DFT results

Mn$_4$Sm$_8$Ba$_5$O$_{21}$ (I4/m) / r2SCAN+U / bulk modulus 120 GPa
AlSr$_3$N$_3$ (P2$_1$/c) / DFT (r2SCAN) / formation energy -1.01 eV per atom
CrAgNa$_2$Cl$_6$ (P2$_1$/c) / r2SCAN+U / volume 21.9 Å³ per atom
NpThNa$_2$N$_4$ (P2/m) / hybrid DFT (HSE06) / theoretical band gap 1.96 eV
GaMnCoSe$_4$ (P4$_1$22) / DFT (r2SCAN) / electrons per atom (filled shells, Co 3d) 7.7 / band centre from the Fermi level (filled shells, Co 3d) -1.92 eV / electrons per atom (filled shells, Mn 3d) 5.3 / band centre from the Fermi level (filled shells, Mn 3d) -3.38 eV / electrons per atom (filled shells, Ga 4s) 1.1 / band centre from the Fermi level (filled shells, Ga 4s) -7.80 eV
CoRbH$_3$ (P6$_3$/mmc) / DFT (r2SCAN) / volume 13.7 Å³ per atom
TiRh$_3$Na$_3$S$_8$ (R-3m) / r2SCAN + SOC / r2SCAN gap with the coupling 0.73 eV
Ti$_4$C$_3$N (Pm-3m) / DFT (r2SCAN) / permittivity at 633 nm (ε1) 7.4 / permittivity at 633 nm (ε2) 12